Computed values

compound, space group, functional, remark, result
L12 HfIr3(100)/cubic TiN(100) interface, -, r²SCAN+rVV10, -, W_sep 3.23 J m-2; shortest nearest-neighbor distance across the interface 2.14 Å; contact potential difference 2.34 eV
two-layer GeBi2Se4 slab, -, r²SCAN+rVV10, -, normal stiffness 36.9 GPa/nm; k_s 9.79 GPa/nm; interlayer distance between facing atomic planes 2.83 Å
Y4AlN3, "P63/mmc, No. 194", r²SCAN+rVV10, -, work of adhesion to Cu(001) (r2SCAN+rVV10) 3.36 J m-2; wetting ratio with the copper (001) surface calculated using r2SCAN with the rVV10 van der Waals correction 0.82
amorphous Hf0.7Y0.3O1.85 on GaN, -, dielectric-dependent PBE0, a learned potential made the glass, calculated insulator band gap 6.19 eV
tetragonal ZnSnAs2(100)/cubic Ar(100), -, r²SCAN+rVV10 with HSE06 band edges, -, VBO (ZnSnAs2 relative to Ar) 6.25 eV; CBO (ZnSnAs2 relative to Ar) -3.52 eV
Zn0.75Mg0.25Se/Hg0.6875Mg0.3125S on GaAs(001), -, HSE06 with spin–orbit coupling, -, CBO (Hg0.6875Mg0.3125S relative to Zn0.75Mg0.25Se) -1.30 eV; VBO (Zn0.75Mg0.25Se relative to Hg0.6875Mg0.3125S) 0.0460 eV; calculated energy gap of Zn0.75Mg0.25Se 2.54 eV; calculated energy gap of Hg0.6875Mg0.3125S 1.29 eV
orthorhombic Y3TaO7(100)/pyrochlore Gd2Sn2O7(110) interface, -, r²SCAN+rVV10, -, W_sep 2.85 J m-2; shortest nearest-neighbor distance across the interface 2.01 Å; interfacial dipole energy -0.581 eV
1L-AlOCl/1L-SnS, -, r²SCAN+rVV10 with HSE06 band edges, -, CBO (AlOCl relative to SnS) 1.51 eV
BiITe on PtTeS, -, r²SCAN+rVV10 with HSE06 band edges, this method failed a lab check: barrier for holes, VBO (PtTeS relative to BiITe) -0.465 eV
P63/mmc AuSn(0001) on Fm-3m K2Te(111), -, r²SCAN+rVV10 with HSE06 band edges, this method failed a lab check: a barrier's change between two metals on one substrate, φ_Bn 0.993 eV; φ_Bp 1.79 eV
P42/mnm GeO2(110) on Pm-3m CsCl(110), -, r²SCAN+rVV10, -, W_sep 0.472 J m-2; shortest nearest-neighbor distance across the interface 2.32 Å; interfacial dipole energy 2.20 eV
tetragonal BaMoO4(001)/orthorhombic SiS2(010), -, r²SCAN+rVV10 with HSE06 band edges, -, VBO (BaMoO4 relative to SiS2) -0.930 eV; CBO (BaMoO4 relative to SiS2) 0.719 eV